First-principles data

| Compound | Space group | System | Functional | Remark | Result |
|---|---|---|---|---|---|
| Ba2 Mg2 Sb3 | C2/m | holes | r2SCAN + spin-orbit coupling | The undoped crystal's own electrons and holes change the coefficient by 10 μV/K or more up to 10¹⁸ per cm³ at 600 K and up to 10¹⁹ at 900 K, and the second set's often at heavier doping and lower temperature too. Those values hang on the gap, and on giving electrons and holes the same relaxation time. r2SCAN usually makes a gap too narrow. HSE06 gives these bands a gap of 0.68 eV | Seebeck coefficient at 600 K (doping 1e+18 per cm³) 240 μV/K; Seebeck coefficient at 600 K (doping 1e+19 per cm³) 355 μV/K; Seebeck coefficient at 600 K (doping 1e+20 per cm³) 169 μV/K; Seebeck coefficient at 600 K (doping 1e+21 per cm³) 11 μV/K |
| In2 P2 Sr1 | R-3m | holes | HSE06 + spin-orbit coupling | - | Seebeck coefficient at 600 K (doping 1e+18 per cm³) 426 μV/K; Seebeck coefficient at 600 K (doping 1e+19 per cm³) 235 μV/K; Seebeck coefficient at 600 K (doping 1e+20 per cm³) 87 μV/K |
| Au2 Ba1 P4 | Fddd | electrons as charge carriers | HSE06 + spin-orbit coupling | - | Seebeck coefficient at 600 K (doping 1e+18 per cm³) -604 μV/K; Seebeck coefficient at 600 K (doping 1e+19 per cm³) -424 μV/K; Seebeck coefficient at 600 K (doping 1e+20 per cm³) -238 μV/K; Seebeck coefficient at 600 K (doping 1e+21 per cm³) -93 μV/K |
| S1 Se1 Si1 | C2/m | holes | r2SCAN + spin-orbit coupling | - | Seebeck coefficient at 600 K (doping 1e+18 per cm³) 702 μV/K; Seebeck coefficient at 600 K (doping 1e+19 per cm³) 503 μV/K; Seebeck coefficient at 600 K (doping 1e+20 per cm³) 306 μV/K; Seebeck coefficient at 600 K (doping 1e+21 per cm³) 121 μV/K |
| Al10 Ba3 O20 Pd1 | C2/m | holes | r2SCAN + spin-orbit coupling | - | Seebeck coefficient at 600 K (doping 1e+18 per cm³) 713 μV/K; Seebeck coefficient at 600 K (doping 1e+19 per cm³) 514 μV/K; Seebeck coefficient at 600 K (doping 1e+20 per cm³) 314 μV/K; Seebeck coefficient at 600 K (doping 1e+21 per cm³) 101 μV/K |
| P2 S6 Sn2 | R-3 | electrons as charge carriers | HSE06 + spin-orbit coupling | - | Seebeck coefficient at 600 K (doping 1e+18 per cm³) -698 μV/K; Seebeck coefficient at 600 K (doping 1e+19 per cm³) -499 μV/K; Seebeck coefficient at 600 K (doping 1e+20 per cm³) -301 μV/K; Seebeck coefficient at 600 K (doping 1e+21 per cm³) -110 μV/K |
| Al1 O4 Sb1 | Cmmm | holes | r2SCAN + spin-orbit coupling | - | Seebeck coefficient at 600 K (doping 1e+18 per cm³) 626 μV/K; Seebeck coefficient at 600 K (doping 1e+19 per cm³) 429 μV/K; Seebeck coefficient at 600 K (doping 1e+20 per cm³) 237 μV/K; Seebeck coefficient at 600 K (doping 1e+21 per cm³) 88 μV/K |
| SrNiTeO6 | P312 | holes | r2SCAN+U + spin-orbit coupling | The holes are so heavy that they may hop rather than move in bands, which the calculation assumes | Seebeck coefficient at 600 K (doping 1e+18 per cm³) 827 μV/K; Seebeck coefficient at 600 K (doping 1e+19 per cm³) 629 μV/K; Seebeck coefficient at 600 K (doping 1e+20 per cm³) 431 μV/K; Seebeck coefficient at 600 K (doping 1e+21 per cm³) 237 μV/K |
| NaHSO4 | P21/c | holes | HSE06 + spin-orbit coupling | The holes are so heavy that they may hop rather than move in bands, which the calculation assumes | Seebeck coefficient at 600 K (doping 1e+18 per cm³) 834 μV/K; Seebeck coefficient at 600 K (doping 1e+19 per cm³) 635 μV/K; Seebeck coefficient at 600 K (doping 1e+20 per cm³) 436 μV/K; Seebeck coefficient at 600 K (doping 1e+21 per cm³) 235 μV/K |
| B1 La1 N2 | P-1 | electrons as charge carriers | r2SCAN + spin-orbit coupling | - | Seebeck coefficient at 600 K (doping 1e+18 per cm³) -679 μV/K; Seebeck coefficient at 600 K (doping 1e+19 per cm³) -480 μV/K; Seebeck coefficient at 600 K (doping 1e+20 per cm³) -285 μV/K; Seebeck coefficient at 600 K (doping 1e+21 per cm³) -103 μV/K |
| rock-salt KBr | Fm-3m | electrons as charge carriers | r2SCAN + spin-orbit coupling | - | Seebeck coefficient at 600 K (doping 1e+18 per cm³) -461 μV/K; Seebeck coefficient at 600 K (doping 1e+19 per cm³) -266 μV/K; Seebeck coefficient at 600 K (doping 1e+20 per cm³) -102 μV/K |
| La1 O9 Ta3 | Pnma | electrons as charge carriers | HSE06 + spin-orbit coupling | - | Seebeck coefficient at 600 K (doping 1e+18 per cm³) -722 μV/K; Seebeck coefficient at 600 K (doping 1e+19 per cm³) -523 μV/K; Seebeck coefficient at 600 K (doping 1e+20 per cm³) -324 μV/K; Seebeck coefficient at 600 K (doping 1e+21 per cm³) -122 μV/K |
| O5 Sn2 Zn1 | Cmcm | electrons as charge carriers | r2SCAN + spin-orbit coupling | - | Seebeck coefficient at 600 K (doping 1e+18 per cm³) -406 μV/K; Seebeck coefficient at 600 K (doping 1e+19 per cm³) -216 μV/K; Seebeck coefficient at 600 K (doping 1e+20 per cm³) -71 μV/K |
| B2 Ba1 O5 Zn1 | C2 | electrons as charge carriers | r2SCAN + spin-orbit coupling | - | Seebeck coefficient at 600 K (doping 1e+18 per cm³) -500 μV/K; Seebeck coefficient at 600 K (doping 1e+19 per cm³) -304 μV/K; Seebeck coefficient at 600 K (doping 1e+20 per cm³) -129 μV/K |
| Ag1 F1 Se1 Sn1 | P4/nmm | holes | HSE06 + spin-orbit coupling | - | Seebeck coefficient at 600 K (doping 1e+18 per cm³) 702 μV/K; Seebeck coefficient at 600 K (doping 1e+19 per cm³) 504 μV/K; Seebeck coefficient at 600 K (doping 1e+20 per cm³) 305 μV/K; Seebeck coefficient at 600 K (doping 1e+21 per cm³) 111 μV/K |
| Ir1 P3 Si3 | P2_1 | electrons as charge carriers | HSE06 + spin-orbit coupling | - | Seebeck coefficient at 600 K (doping 1e+18 per cm³) -635 μV/K; Seebeck coefficient at 600 K (doping 1e+19 per cm³) -438 μV/K; Seebeck coefficient at 600 K (doping 1e+20 per cm³) -248 μV/K; Seebeck coefficient at 600 K (doping 1e+21 per cm³) -91 μV/K |
| As1 Ba1 Cu1 | P-6m2 | holes | HSE06 + spin-orbit coupling | - | Seebeck coefficient at 600 K (doping 1e+18 per cm³) 382 μV/K; Seebeck coefficient at 600 K (doping 1e+19 per cm³) 281 μV/K; Seebeck coefficient at 600 K (doping 1e+20 per cm³) 133 μV/K |
| Al2 Te5 | C2/m | holes | HSE06 + spin-orbit coupling | - | Seebeck coefficient at 600 K (doping 1e+18 per cm³) 632 μV/K; Seebeck coefficient at 600 K (doping 1e+19 per cm³) 434 μV/K; Seebeck coefficient at 600 K (doping 1e+20 per cm³) 247 μV/K; Seebeck coefficient at 600 K (doping 1e+21 per cm³) 94 μV/K |
| Cl9 Cs5 Nb2 S4 | Immm | electrons as charge carriers | r2SCAN + spin-orbit coupling | The electrons are so heavy that they may hop rather than move in bands, which the calculation assumes | Seebeck coefficient at 600 K (doping 1e+18 per cm³) -730 μV/K; Seebeck coefficient at 600 K (doping 1e+19 per cm³) -532 μV/K; Seebeck coefficient at 600 K (doping 1e+20 per cm³) -332 μV/K; Seebeck coefficient at 600 K (doping 1e+21 per cm³) -118 μV/K |
| Ru1 Si1 Ti1 | Pnma | electrons as charge carriers | r2SCAN + spin-orbit coupling | The undoped crystal's own electrons and holes change the coefficient by 10 μV/K or more up to 10²¹ per cm³ at 300 K, up to 10²¹ at 600 K and up to 10²¹ at 900 K, and the second set's often at heavier doping and lower temperature too. Those values hang on the overlap, and on giving electrons and holes the same relaxation time. HSE06 gives these bands no gap | Seebeck coefficient at 600 K (doping 1e+18 per cm³) -30 μV/K; Seebeck coefficient at 600 K (doping 1e+19 per cm³) -30 μV/K; Seebeck coefficient at 600 K (doping 1e+20 per cm³) -34 μV/K; Seebeck coefficient at 600 K (doping 1e+21 per cm³) -55 μV/K |
| pyrite-type PdN2 | - | electrons as charge carriers | HSE06 + spin-orbit coupling | - | Seebeck coefficient at 600 K (doping 1e+18 per cm³) 3 μV/K; Seebeck coefficient at 600 K (doping 1e+19 per cm³) -22 μV/K; Seebeck coefficient at 600 K (doping 1e+20 per cm³) -152 μV/K; Seebeck coefficient at 600 K (doping 1e+21 per cm³) -80 μV/K |
| Ba1 Ga1 Nb1 O5 | C2/c | electrons as charge carriers | r2SCAN + spin-orbit coupling | - | Seebeck coefficient at 600 K (doping 1e+18 per cm³) -702 μV/K; Seebeck coefficient at 600 K (doping 1e+19 per cm³) -504 μV/K; Seebeck coefficient at 600 K (doping 1e+20 per cm³) -312 μV/K; Seebeck coefficient at 600 K (doping 1e+21 per cm³) -141 μV/K |
| Pd3Si | Pnma | holes | r2SCAN + spin-orbit coupling | The undoped crystal's own electrons and holes change the coefficient by 10 μV/K or more up to 10²¹ per cm³ at 300 K, up to 10²¹ at 600 K and up to 10²¹ at 900 K, and the second set's often at heavier doping and lower temperature too. Those values, of which some even have their sign reversed, hang on the overlap, and on giving electrons and holes the same relaxation time | Seebeck coefficient at 600 K (doping 1e+18 per cm³) -1 μV/K; Seebeck coefficient at 600 K (doping 1e+19 per cm³) -1 μV/K; Seebeck coefficient at 600 K (doping 1e+20 per cm³) 0 μV/K; Seebeck coefficient at 600 K (doping 1e+21 per cm³) 11 μV/K |
| Cr2 O8 Zr1 | P-3m1 | holes | HSE06 + spin-orbit coupling | - | Seebeck coefficient at 600 K (doping 1e+18 per cm³) 853 μV/K; Seebeck coefficient at 600 K (doping 1e+19 per cm³) 654 μV/K; Seebeck coefficient at 600 K (doping 1e+20 per cm³) 456 μV/K; Seebeck coefficient at 600 K (doping 1e+21 per cm³) 259 μV/K |
| Ge1 In2 Li2 S6 | Cc | holes | r2SCAN + spin-orbit coupling | - | Seebeck coefficient at 600 K (doping 1e+18 per cm³) 698 μV/K; Seebeck coefficient at 600 K (doping 1e+19 per cm³) 501 μV/K; Seebeck coefficient at 600 K (doping 1e+20 per cm³) 307 μV/K; Seebeck coefficient at 600 K (doping 1e+21 per cm³) 138 μV/K |
| P4ON6 | Pnnm | holes | HSE06 + spin-orbit coupling | - | Seebeck coefficient at 600 K (doping 1e+18 per cm³) 821 μV/K; Seebeck coefficient at 600 K (doping 1e+19 per cm³) 623 μV/K; Seebeck coefficient at 600 K (doping 1e+20 per cm³) 425 μV/K; Seebeck coefficient at 600 K (doping 1e+21 per cm³) 228 μV/K |
| TeSe2O6 | P21/c | holes | r2SCAN + spin-orbit coupling | - | Seebeck coefficient at 600 K (doping 1e+18 per cm³) 616 μV/K; Seebeck coefficient at 600 K (doping 1e+19 per cm³) 419 μV/K; Seebeck coefficient at 600 K (doping 1e+20 per cm³) 227 μV/K; Seebeck coefficient at 600 K (doping 1e+21 per cm³) 68 μV/K |
| δ-SrSiO3 | - | electrons as charge carriers | HSE06 + spin-orbit coupling | - | Seebeck coefficient at 600 K (doping 1e+18 per cm³) -488 μV/K; Seebeck coefficient at 600 K (doping 1e+19 per cm³) -293 μV/K; Seebeck coefficient at 600 K (doping 1e+20 per cm³) -120 μV/K |
| Ag1 In1 S4 Te1 | Imma | electrons as charge carriers | r2SCAN + spin-orbit coupling | The undoped crystal's own electrons and holes change the coefficient by 10 μV/K or more up to 10¹⁸ per cm³ at 900 K, and the second set's often at heavier doping and lower temperature too. Those values hang on the gap, and on giving electrons and holes the same relaxation time. r2SCAN usually makes a gap too narrow. HSE06 gives these bands a gap of 1.16 eV | Seebeck coefficient at 600 K (doping 1e+18 per cm³) -506 μV/K; Seebeck coefficient at 600 K (doping 1e+19 per cm³) -312 μV/K; Seebeck coefficient at 600 K (doping 1e+20 per cm³) -141 μV/K; Seebeck coefficient at 600 K (doping 1e+21 per cm³) -40 μV/K |
| Ge2 K2 O7 Pb2 | P-3 | electrons as charge carriers | HSE06 + spin-orbit coupling | - | Seebeck coefficient at 600 K (doping 1e+18 per cm³) -587 μV/K; Seebeck coefficient at 600 K (doping 1e+19 per cm³) -390 μV/K; Seebeck coefficient at 600 K (doping 1e+20 per cm³) -203 μV/K; Seebeck coefficient at 600 K (doping 1e+21 per cm³) -79 μV/K |
| C2 Na2 Pd1 | P-3m1 | electrons as charge carriers | HSE06 + spin-orbit coupling | - | Seebeck coefficient at 600 K (doping 1e+18 per cm³) -523 μV/K; Seebeck coefficient at 600 K (doping 1e+19 per cm³) -327 μV/K; Seebeck coefficient at 600 K (doping 1e+20 per cm³) -148 μV/K; Seebeck coefficient at 600 K (doping 1e+21 per cm³) -42 μV/K |
| As3 Ir1 | Im-3 | holes | HSE06 + spin-orbit coupling | - | Seebeck coefficient at 600 K (doping 1e+18 per cm³) 296 μV/K; Seebeck coefficient at 600 K (doping 1e+19 per cm³) 129 μV/K; Seebeck coefficient at 600 K (doping 1e+20 per cm³) 46 μV/K |